DFT results

## the gas-phase dissociative electron attachment e⁻ + Sn(tBu)(NMe2)2 → Sn(NMe2)2 + tBu⁻
B2GP-PLYP-D3(BJ)//ωB97X-D3(BJ) results
remark: not checked against measurements
0 K thermochemical limit for the reaction: 0.68 eV

## the gas-phase reaction SiCl3CH2CHCH2 → CH2CHCH2 + SiCl3
a collision-limit estimate on PBE0-D3(BJ) with Lindemann falloff results
remark: not checked against measurements
upper bound on the rate constant as log10(k/s⁻¹), 300 °C, 100 Pa N2: -8.8

## Ge (germanium), substitutional Y impurity (Y_{Ge}), in its lowest form at each charge
HSE06 hybrid DFT results
remark: a charge isn't stable at this strain
defect level (+1/-1) above E_v with -2% biaxial strain in the (001) plane, in the energetically preferred orientation: -0.054 eV
defect level (+1/-1) above E_v with +2% biaxial strain in the (001) plane, in the energetically preferred orientation: -0.100 eV

## aqueous cleavage of the In-O bond of In(OH)2(H2O)-OSn(OH)3 (a cluster model of an oxide of In, Ga, Zn or Sn, such as IGZO or ITO) by OH⁻, 3 further explicit waters, etchant at 1 mol/L, hydrolysis
PBE0-D3(BJ)/SMD//B3LYP-D4 results
remark: this method missed its lab check; the metal has fewer neighbors than in many solids, so may react far more easily than its film; the metal may hold too few waters; ωB97M-V's barriers on metals are below measured ones; forms with a further bridge, which can be much lower, were left out
Gibbs energy of activation at 25 °C taken as the largest increase from the reactants or any preceding minimum: 36.0 kJ mol⁻¹
base-10 logarithm of the per-bond Eyring rate in s⁻¹ at 25 °C and an etchant concentration of 1 mol L⁻¹: 6.5

## PdPb2 [No. 140], r2SCAN structure
PBEsol + Boltzmann transport with a constant relaxation time results
remark: the same calculation in r2SCAN missed its lab check on Hall coefficients for a constant mean free path; a component's sign depends on the scattering that is assumed
ordinary R_H at 295 K (H ∥ a, low-field limit, negative if electron-like): 0.298 ×10⁻¹⁰ m³/C
initial slope dρ_H/dB of the ordinary Hall resistivity at 295 K for B ∥ c (negative if electron-like): -2.38 ×10⁻¹⁰ m³/C
295 K ordinary Hall coeff. (low field, avg. over directions, − for electrons, + for holes): -0.594 ×10⁻¹⁰ m³/C

## the gas-phase ion-pair formation e⁻ + TiF3(NH2) → TiF3⁺ + NH2⁻ + e⁻
ωB97M-V//ωB97X-D3(BJ) results
remark: not checked against measurements
0 K thermochemical limit for the reaction: 12.21 eV

## Y,Ti-codoped t-ZrO2 (P42/nmc) with 12.5% Y and 6.25% Ti on the cation sublattice and 3.12% of O sites vacant for charge compensation, stress-free, one quasi-random Zr26Y4Ti2O62 cell
DFT-LDA results
remark: not checked against measurements
pseudocubic lattice parameter, shortest axis: 5.044 Å
intermediate axis length of the pseudocubic unit cell: 5.071 Å
longest pseudocubic lattice parameter: 5.075 Å

## rutile TiO2 with 2 Ga for Ti and 1 O vacancy in 8 formula units, lowest arrangement found, (110) film at +2% biaxial strain, space group P1, the ideal rutile cell's axes a ≤ b
PBEsol on r2SCAN+rVV10 geometries results
remark: not checked against measurements; for one orientation of the dopants
average gallium Born charge along a: 3.16 e
average Z*_bb(Ga): 3.29 e
mean Z*_cc(Ga): 4.02 e
average titanium Born charge along a: 5.34 e
average Z*_bb(Ti): 5.60 e
mean Z*_cc(Ti): 6.46 e

## O interstitial defect in a low-density amorphous InGaZnO4 network (5.53 g cm⁻³), at a site where it rests at charge 0 as a peroxide ion, with O bonded to Ga at 1.91 Å, Zn at 2.02 Å, and O bonded to Zn at 1.90 Å, In at 2.20 Å
HSE06 hybrid DFT results
remark: a learned potential made the glass; not checked against measurements, and a related check on crystals missed; a single hole may be bound too weakly; one site in one model; includes a lasting rearrangement of the glass; a lower form of another sort isn't counted
(0/-) charge transition level below the CBM: 0.81 eV
(-/2-) charge transition level below the CBM: 1.63 eV
(0/-) charge transition level above the VBM: 1.79 eV
(-/2-) charge transition level above the VBM: 0.98 eV

## La7Ni3 [P63mc], r2SCAN structure
LAK + Boltzmann transport with a constant mean free path results
remark: the same calculation in r2SCAN missed its lab check
ordinary R_H at 295 K (H ∥ a, low-field limit, negative if electron-like): 3.43 ×10⁻¹⁰ m³/C
initial slope dρ_H/dB of the ordinary Hall resistivity at 295 K for B ∥ c (negative if electron-like): -8.51 ×10⁻¹⁰ m³/C
295 K ordinary Hall coeff. (low field, avg. over directions, − for electrons, + for holes): -0.551 ×10⁻¹⁰ m³/C

## gas-phase oxidative addition RhCp + H2O → RhHCp(OH)
CCSD(T)//ωB97X-D3(BJ) results
remark: the same calculation in ωB97M-V missed its lab check on transition metals' reaction enthalpies
enthalpy change from reactants to products at 298 K: -125.5 kJ mol⁻¹

## all-amorphous Al2O3-on-InGa3Zn2O8 stack, O vacancy (charge 0; 5.2 Å into the amorphous Al2O3 from the interface; nearest its centre are Al at 1.6 Å, Al at 2.0 Å and Al at 2.1 Å) in a stack
PBEsol on HSE06 geometries results
remark: atoms' shifts narrowly missed their lab check; one small model of the interface
initial-state Al 2p XPS shift produced by the defect at a single atomic site 1.6 Å from its center: -0.18 eV
initial-state Al 2p XPS shift produced by the defect at a single atomic site 2.0 Å from its center: -0.07 eV
defect-induced initial-state Al 2p binding-energy shift for one atom 2.1 Å from the defect center (lower-valued of 2 site types at that distance): 0.07 eV
defect-induced Al 2p XPS binding energy shift in the initial-state approximation for the one atom of the higher-valued of 2 types located 2.1 Å from the center of the defect: 0.16 eV
initial-state O 1s XPS shift produced by the defect at a single atomic site 2.4 Å from its center: 0.35 eV
initial-state O 1s XPS shift produced by the defect at a single atomic site 2.5 Å from its center: 0.25 eV

## NH2/NH-terminated amorphous Si3N4 (4.3 NH2/nm², 4.3 NH/nm²), reaction MoO2Br2 → MoO2Br2* (in which the surface's Si-N bond parts) at a full inhibitor layer of acetylacetone (enol) (bound by Hacac + NH2* → C5H7O2* + NH3; 3.4 per nm²), less one molecule per cell,, 1.16 nm² cell
r2SCAN+rVV10 results
remark: an unconfirmed saddle; one patch of a glass that a learned potential made; the slab has a lower form
partial charge of the reacting Si atom at the transition state from Bader analysis: 3.11 e
partial charge of the reacting N atom at the transition state from Bader analysis: -1.29 e
partial charge of the reacting Mo atom at the transition state from Bader analysis: 2.40 e
partial charge of the reacting O atom at the transition state from Bader analysis: -1.20 e

## Si0.5Ge0.5(100)-(2×1), with one H on each dimer atom, then modified (added HCl: 2.4 per nm²), recoil ejection of SiCl3 from the surface, kick along the outward normal to the group SiCl3 as a whole, which has 1 Si-Ge bond to the surface and whose Si lies 1.08 Å below the highest atom, 1.22 nm² cell at 0 K
r2SCAN molecular dynamics results
remark: not checked against measurements; the threshold for a recoil of one of its atoms alone could be quite different
E_th for recoil ejection: 3.83 eV
E_th(recoil)/E_removal(frozen atoms): 1.39

## gaseous WH4, name: tungsten tetrahydride
ωB97X-D3(BJ) results
W–H distance (center to ligand): 1.707 Å
angle between two W–H bonds: 109 deg

## surface reaction ZnCl2_ads → ZnCl_ads + Cl_ads on single-crystal Cu(111)
r2SCAN+rVV10//rev-vdW-DF2 results
remark: this method puts whole depositions too far uphill
reaction energy E_rxn, non-interacting separate adsorbates: -0.33 eV